{"formula": "tetragonal SnGaPt4Y4", "sg": "P4/mnc", "xc": "r2SCAN", "energy of formation [eV per atom]": -1.18}
{"formula": "PtPdCdIn", "sg": "Pmmm", "xc": "WC", "remark": "doubtful", "mean Fermi velocity [10⁵ m/s]": 7.616}
{"formula": "cubic CaSe", "sg": "Pm-3m", "xc": "PBEsol", "volume [Å³ per atom]": 23.2}
{"formula": "orthorhombic In2O3", "sg": "Pbcn", "case": "+1.2% shear deformation between [001] and [010]", "xc": "r2SCAN", "mean distance to the nearest neighbour [Å]": 2.144, "shortest distance from O to its first shell of neighbours [Å]": 2.134, "longest distance from O to its first shell of neighbours [Å]": 2.306}